Calculated properties

LDA run on a bilayer of α-In2Se3 (fourfold side down) on α-In2Se3 (fourfold side up) sliding from AcBbA BaAcB to AcBbA CbBaC stacking, sites lettered from the bottom, anions in capitals (remark: not checked against measurements) finished: lattice constant (fixed at the monolayer value) = 3.982 Å, peak interlayer shear stress (out of AcBbA CbBaC stacking) = 439 MPa
HSE06 + Boltzmann transport with a constant relaxation time run on hexagonal CuLi₂P (P6₃/mmc, No. 194), r2SCAN structure (remark: the same calculation in r2SCAN missed its lab check on Hall coefficients for a constant mean free path; so anisotropic that a polycrystal's value can lie far from the mean) finished: ordinary Hall effect (OHE) coefficient in a weak a-axis magnetic field at 295 K (negative for electrons) = -66.6 ×10⁻¹⁰ m³/C, 295 K low-field ordinary Hall coefficient (B along c, electrons negative, holes positive) = 13.5 ×10⁻¹⁰ m³/C, ordinary Hall coefficient R_0 in the weak-field limit at 295 K, averaged over directions (negative for electron-like carriers) = -39.9 ×10⁻¹⁰ m³/C
a collision-limit estimate on r²SCAN-D4//PBE0-D3(BJ) run on gas-phase reaction Zn(NHtBu)2 → Zn(NHtBu) + NHtBu (remark: not checked against measurements) finished: log10(k∞,max/s⁻¹) at 200 °C = -13.8, log10(k∞,max/s⁻¹) at 300 °C = -7.8, log10(k∞,max/s⁻¹) at 400 °C = -3.6
ωB97M-V//ωB97X-D3(BJ) run on gas-phase ion-pair formation e⁻ + SnMe3(NHtBu) → SnMe2(NHtBu)⁺ + CH3⁻ + e⁻ (remark: not checked against measurements) finished: thermodynamic threshold energy at 0 K = 8.78 eV
r²SCAN+rVV10 run on bulk tetragonal (P42/nmc) HfO2 (remark: not checked against measurements) finished: volume per cation = 32.78 Å³, energy with respect to the bulk monoclinic (P21/c) phase = 127.8 meV per cation
GGA-PBEsol run on YAlO₃ in the hexagonal 4H structure, stress-free (remark: not checked against measurements; the 4H hexagonal cell's phonons weren't tested) finished: E_rel (perovskite reference) = 534.9 meV per formula unit
GGA-PBEsol run on Σ57 (871)[-111] symmetric tilt grain boundary in fcc Rh (remark: not checked against measurements; a lower structure may exist; the work of separation may be too high; may not be converged; may depend on the cell's size) finished: work of separation (W_sep) = 4.49 J/m2
r²SCAN run on Ga₀.₇₅Sc₀.₂₅N with 2.08% cation-site B doping in the layered-hexagonal (h-BN-type) phase, layers held planar, stress-free, one quasi-random Ga35Sc12BN48 cell (remark: not checked against measurements) finished: relative energy (wurtzite phase = 0) = 270.0 meV per formula unit
DLPNO-CCSD(T)/CBS//B3LYP-D4 plus ωB97M-V/SMD solvation run on the aqueous reaction H2O + As(OH)2(OAs(OH)2) → As(OH)3 + As(OH)3, undissociated molecules at 1 mol/L in pure water, no explicit solvent (remark: checked against only a few measurements) finished: reaction Gibbs energy Δ_rG at 25 °C = -10.4 kJ mol⁻¹
ωB97M-V//ωB97X-D3(BJ) run on the gas-phase dissociation WF4Cl2⁺ → WF4Cl⁺ + Cl (remark: not checked against measurements) finished: reaction energy for dissociation at 0 K = 0.57 eV
r²SCAN run on orthorhombic Ni₂Si (dinickel silicide) (Pnma, No. 62), unsupported Ø 0.47 nm nanowire with [010] axial orientation, made, 6 atoms per repeat, as Ni4Si2 finished: density of states at the Fermi level = 0.504 states/(eV atom)
RPBE on r²SCAN geometries run on hexagonal Ru (ruthenium metal) (P6₃/mmc, No. 194), W replacing Ru at the peak of the γ-surface path for a 1/3[11̄00] displacement on (0001) (remark: not checked against measurements; the reference site may not be converged) finished: segregation energy at the site closest to the fault plane (negative = bound) = -0.083 eV
LAK on r²SCAN geometries run on amorphous In-Ga oxide (In:Ga = 1:2), In atom (with a share of the trapped electrons; neighbours O at 2.14, 2.18, 2.19, 2.22 and 2.38 Å; nearest metal Ga at 2.68 Å; 1.9 Å from the defect) at an O vacancy (charge 0; the missing O was bonded to 2 In and 2 Ga; nearest metals Ga at 1.5 Å, In at 1.9 Å, In at 2.3 Å, Ga at 2.5 Å and Ga at 3.4 Å) (remark: such values missed their lab check, which had only other elements; a learned potential made the glass) finished: ¹¹⁵In nuclear quadrupole coupling constant (C_Q) = -272 MHz, asymmetry parameter η of the electric field gradient tensor = 0.47
r²SCAN+rVV10 run on polar orthorhombic (Pca21) HfO2 with Ba on 3.12% of the cation sites and compensating vacancies on 1.56% of the O sites, (001) film at +3% biaxial strain, one quasi-random Hf31BaO63 cell finished: average effective coordination number of Ba = 7.0, average bond length l_av of Ba = 2.623 Å, average effective coordination number of Hf = 6.3, average bond length l_av of Hf = 2.135 Å, average effective coordination number of O = 3.2, average bond length l_av of O = 2.137 Å
HSE06 on r²SCAN geometries run on amorphous In-Ga oxide (In:Ga = 1:5), Ga atom (neighbours O at 1.80, 1.93, 2.11 and 2.23 Å; H at 1.56 Å; nearest metal Ga at 2.89 Å; 1.56 Å from the defect) at interstitial H (charge -1; as H on metal; nearest metals Ga at 1.6 Å, Ga at 2.0 Å, Ga at 2.4 Å, In at 3.1 Å and Ga at 3.2 Å) (remark: such values missed their lab check; a learned potential made the glass; usually not the lowest form at this charge) finished: ⁷¹Ga QCC (C_Q) = -35.1 MHz, asymmetry parameter η of the electric field gradient tensor = 0.86
r²SCAN+rVV10 run on a rearranged form of fluorinated β-Ga2O3(010), with terminal F and bridging F, after adsorbing 0.7 HF per nm², 1.37 nm² cell (remark: a rebuilt layer, which a real surface needn't reach) finished: change in the vacuum level from the unmodified surface, with potentials aligned deep in the slab = -0.07 eV
r²SCAN with a full core hole run on amorphous In-Ga-Zn-O (In:Ga:Zn = 4:2:3), O atom (neighbours Zn at 1.99 Å (which has 4 O), In at 2.20 Å (5 O), In at 2.21 Å (6 O), In at 2.28 Å (6 O)), defect-free, quenched sample 4, 1 eV broadening, energy scale calibrated to ZnO's measured peak (remark: not checked against measurements; a learned potential made the glass) finished: peak absorption cross section at the oxygen K edge (1st peak out of 4) = 0.89 Mb, O K-edge absorption cross section at the 2nd of 4 peaks = 0.68 Mb, σ_abs at the 3rd of 4 O K-edge peaks = 1.05 Mb, photoabsorption cross-section σ at O K-edge peak 4 of 4 = 0.54 Mb
DD-PBE0 + transition-state theory with r²SCAN prefactors run on interstitial H in amorphous InGaZnO4 (cooled at 270 K/ps), mean over sites (remark: a learned potential made the glass; not checked against measurements; only 14 of 32 sites gave a value; in r2SCAN it would probably ionise first at some sites; a larger cell would probably lower r2SCAN's barrier at some sites) finished: log10(k/s⁻¹) for the lowest-barrier M–H → hydroxyl conversion at 100 °C, q = -1 = -0.7, log10(k/s⁻¹) for the lowest-barrier M–H → hydroxyl conversion at 250 °C, q = -1 = 3.3, log10(k/s⁻¹) for the lowest-barrier M–H → hydroxyl conversion at 400 °C, q = -1 = 5.6
HSE run on zinc blende Si₀.₅Ge₀.₅, B(Ge)–Hᵢ center, an ordered alloy, charge -1, spin 1/2, about C3v symmetry, nucleus: Ge with 4 Si at 2.40 to 2.41 Å, 5.87 Å from the atom with the most spin, mean of 3 alike (remark: this charge is never the stable one; probably depends on the cell's size; the isotropic part lacks core polarization) finished: ⁷³Ge principal hyperfine coupling constant of smallest magnitude = -21.1 MHz, intermediate-magnitude principal value of the ⁷³Ge hyperfine tensor = -21.3 MHz, principal component of A(⁷³Ge) with the largest absolute value = -22.7 MHz
r²SCAN+rVV10//rev-vdW-DF2 run on an adlayer of Cp on Co(0001), 0.85 nm² cell (remark: not checked against measurements; a forced packing, past saturation; its magnetic state may differ from rev-vdW-DF2's) finished: E_f per adsorbate at 4.7 nm⁻² (average, referenced to CH₄(g) and H₂(g)) = 6.15 eV
PBEsol on r²SCAN geometries run on TaN(001)/amorphous HfO₂/TaN(001) with an excess of 4.8 O atoms nm⁻², O vacancy (3.8 Å into the amorphous HfO2 from the electrode's outer plane; nearest its centre are O at 1.8 Å, O at 1.9 Å and O at 2.0 Å) in a stack (remark: atoms' shifts narrowly missed their lab check; one small model of the interface; the stack has a lower, rebuilt form) finished: initial-state O 1s BE with the defect minus that without it, for one atom 1.8 Å from the defect center = 0.51 eV, initial-state O 1s BE with the defect minus that without it, for one atom 1.9 Å from the defect center = 0.42 eV, initial-state O 1s BE with the defect minus that without it, for one atom 2.0 Å from the defect center = 0.38 eV, initial-state ΔBE(Hf 4f) due to the defect (avg. of 2 atoms, 2.0 Å from defect center) = 0.17 eV, initial-state Hf 4f BE with the defect minus that without it, for one atom 2.2 Å from the defect center = 0.04 eV, initial-state O 1s BE with the defect minus that without it, for one atom 2.5 Å from the defect center = 0.31 eV
rev-vdW-DF2 run on elementary step MoO₂F₂* → MoO₂F* + F* on B-covered Mo(110) with 23.2 preadsorbed B atoms per nm², 1.12 nm² cell (remark: this method missed its lab check on clean surfaces' barriers) finished: E_a from the adsorbed reactant = 0.25 eV, transition-state energy referenced to the vapour-phase reactant = -0.13 eV
PBEsol on HSE06 geometries run on beta-Si3N4 (P63/m), B on Si's site next to C on N's site, charge -1, spin 1/2, on the N site with 3 Si at a mean 1.73 Å, about Cs symmetry, nucleus: N with 1 B at 1.62 Å and 2 Si at 1.71 to 1.72 Å, 2.65 Å from the atom with the most spin, mean of 2 alike finished: a_iso(¹⁴N) = 7.02 MHz, nitrogen-14 anisotropic hyperfine parameter (A∥ − a)/2 = 1.27 MHz, ¹⁴N NQCC = -2.32 MHz, net unpaired spin inside the atomic Voronoi polyhedron = 0.023 electrons
r²SCAN run on an O vacancy with added H near the interface of amorphous Al2O3 on amorphous InGaZnO4, 1.4 Å into the amorphous Al2O3 from interface 2 (remark: one site in one model; one charge is only metastable; the passivant doesn't stay bonded at the defect; includes a wider rearrangement of the stack; its depth differs with its charge; the same calculation in HSE06 missed its lab check) finished: trap energy E_T − E_V for the +3/+1 transition, with respect to the a-InGaZnO₄ valence band = 1.83 eV
r²SCAN+rVV10//rev-vdW-DF2 run on surface reaction CH₂CO_ads → CH₂_ads + CO_ads over Ni(111) (remark: not checked against measurements) finished: Δ_rE for separately adsorbed species = -0.68 eV
PBE0-D3(BJ)/SMD//B3LYP-D4 with 12 explicit outer waters run on [Ga(H₂O)₆]³⁺(aq) + SO₃²⁻(aq) ⇌ [Ga(SO₃)(H₂O)₅]⁺(aq) + H₂O, ligand, in any protonation state: sulfite (remark: the same calculation in ωB97M-V/SMD missed its lab check; the method's mean absolute error on like measurements is 2.2 log units) finished: log₁₀ K_bind (25 °C) = 10.6
optB88-vdW//rev-vdW-DF2 run on CH₂ on C-precovered Ir(111) (3.9 C/nm²), 1.03 nm² cell (remark: the same calculation in rev-vdW-DF2 missed its lab check on clean surfaces; an adsorbed state may be short-lived; the search may have missed a lower arrangement of the layer) finished: E_f (vs. CH₄(g), H₂(g)) = 0.96 eV, E_ads − E_ads(clean surface), positive if weaker = 0.27 eV
r²SCAN run on WSi2 (I4/mmm), La migration by the vacancy mechanism, on Si's site, paired with a vacancy of Si finished: QTAIM charge of La in the ground-state configuration = 0.85 e, magnetic moment of La in the lowest-energy state = 0.0 Bohr magnetons, ΔV_rel (ground state) = 13.6 Å^3, closest La-W contact in the lowest-energy structure = 2.47 Å, closest La-Si contact in the lowest-energy structure = 2.75 Å
r²SCAN+rVV10 run on bare, unpassivated NiSi(010) (space group No. 62, Pnma setting, b shortest), Hf atom (bonded to 4 Cl, and to 2 Ni and Si of the surface) of intact adsorbed HfCl4, coverage 0.89 per nm² (remark: the thin slab distorts; the surface is metastable, as it has a lower form) finished: d_min(Hf–Cl) = 2.33 Å, longest Hf–Cl bond = 2.61 Å, minimum adsorbate–substrate bond length d(Hf–Ni) = 2.43 Å, longest adsorbate–surface Hf–Ni bond = 3.07 Å, adsorbate–substrate bond distance d(Hf–Si) = 3.08 Å, height along the surface normal, measured from the adsorbate-free slab's topmost heavy atom = 2.2 Å
binary-encounter-Bethe (BEB) theory on Hartree-Fock orbitals with an ωB97M-V threshold run on gaseous MoCp(CO)(NO), name: carbonyl(cyclopentadienyl)(nitrosyl)molybdenum (remark: not checked against measurements; its ionization threshold is unsure; Hartree-Fock's electronic state may differ from DFT's) finished: electron-impact TICS at 50 eV = 19.6 Å², electron-impact TICS at 70 eV = 21.1 Å², electron-impact TICS at 100 eV = 20.9 Å², electron-impact TICS at 200 eV = 17.0 Å², electron-impact TICS at 500 eV = 10.2 Å², electron-impact TICS at 1000 eV = 6.26 Å²
harmonic transition-state theory on rev-vdW-DF2 run on surface reaction NH₃* + Cl* → NH₂* + HCl* on the Al-terminated (001) surface of θ-CuAl₂ (remark: this method missed its lab check on barriers) finished: log10(k_rev/s⁻¹) at 300 °C, per site at unit coverages = 7.4
RPBE + transition-state theory with a kT/h prefactor run on a regular Hf-O bond near the interface of amorphous HfO2 on amorphous InGaZn4O7, 0.9 Å into the amorphous HfO2 from interface 1, total charge 0, reaction: Hf-O + H2 → Hf-H + H-O (remark: one path at one site in one model; the reactants have a lower arrangement; not checked against measurements) finished: log10 of the ZPE-corrected forward rate constant in s⁻¹ at 125 °C = 10.3, log10 of the ZPE-corrected forward rate constant in s⁻¹ at 400 °C = 11.6